crystal, space group, method, platinum electric field gradient (Vzz) [×10²¹ V/m²], electric field gradient asymmetry η at the platinum nucleus
Y₄Ni₃Pt, Pmm2, r2SCAN meta-GGA, 17.6, 0.21